Simulation summary

crystal & symmetry & functional & bulk elastic modulus [GPa] \\
\hline
Mg₂ScSb & P4/mmm, No. 123 & r2SCAN meta-GGA & 57 \\